First-principles data

Pb3SiGe4 (Pmm2) by r2SCAN+rVV10 (remark: doubtful: it includes the strain energy of another functional's geometry) → formation energy referenced to the Pmm2 phases of Pb3Ge5 and Pb3Si5 3.401 meV/atom